{"formula": "As4B3In", "sg": "Cm, No. 8", "xc": "LDA", "remark": "doubtful: it includes the strain energy of another functional's geometry", "formation enthalpy [eV/atom]": 0.2}
{"formula": "BaCu2HfS4", "sg": "I222, No. 23", "xc": "rMS-RPBEl", "formation enthalpy [eV/atom]": -1.1}